First-principles data

LDA gives HfTi₃Si₄ (Pm) (-4.5% biaxial strain in (001), no Poisson relaxation) a density of states within about 0.2 eV of the Fermi level of 0.270 states/eV per atom, an energy relative to the unstrained cell of 81.70 meV/atom and a mean in-plane stress, positive in tension of -21.80 GPa.
PBE predicts that LaMnZn₂ (P4/mmm) ([100] axis strained uniaxially by -1%) has a density of states within about 0.2 eV of the Fermi level of 0.767 states/eV per atom, a spin polarisation near the Fermi level of -8.82 % and a largest spin moment on one atom of 3.344 μB.
r²SCAN predicts that Yb₂RbTlS₂Se₂ (R3m) (biaxial ε_∥ = -3.6%, (0001) plane) (remark: doubtful) has a density of states within about 0.2 eV of the Fermi level of 1.390 states/eV per atom.
PBEsol predicts that InBSb2 (P-4m2) (+3% uniaxial strain along [001], other dimensions held) (remark: doubtful) has a density of states within about 0.2 eV of the Fermi level of 0.169 states/eV per atom.
WC gives YRh₂Si₂ (I4/mmm) (under 6 GPa pressure) a density of states within about 0.2 eV of the Fermi level of 0.421 states/eV per atom.
LAK gives WVSe₄ (P6̄m2) ([11̄00] axis strained uniaxially by -2.25%) a density of states within about 0.2 eV of the Fermi level of 0.090 states/eV per atom, a spin polarisation near the Fermi level of -40.44 % and a largest spin moment on one atom of 1.090 μB.
PBEsol gives IrNiSi4 (R-3m) (at 2 GPa) a density of states within about 0.2 eV of the Fermi level of 0.217 states/eV per atom.
LDA gives WVS₂Se₂ (P6̄m2) a density of states within about 0.2 eV of the Fermi level of 0.563 states/eV per atom and a largest spin moment on one atom of 0.001 μB.